- Zn2SnO4 (P4122), Ti on Zn's site, on the 4a site with 6 O neighbours at a mean 2.13 Å: DD-RSH-CAM d_NN(Ti–O) at q = +2 1.87 angstrom, distance of the Ti atom from the lattice site, charge +2 0.04 angstrom, d_NN(Ti–O) at q = +1 2.02 angstrom, distance of the Ti atom from the lattice site, charge +1 0.04 angstrom